Calculations on BaCaTiSnO6 [F-43m] with MACE-MPA-0 (machine-learned potential) (remark: doubtful: the cell and its end members may not have kept one structure) yield an E_mix (ref. Ba2TiSnO6 and Ca2TiSnO6, both Fm-3m) of 11.01 meV per atom.